(CH3)3CNH2 adsorbed on Mo(111) | detailed balance with unit sticking on r2SCAN+rVV10//rev-vdW-DF2 (remark: the same calculation in rev-vdW-DF2 missed its lab check on binding energies) | log10(k_des/s⁻¹) at 200 °C 1.3 | log10(k_des/s⁻¹) at 300 °C 3.9 | log10(k_des/s⁻¹) at 400 °C 5.8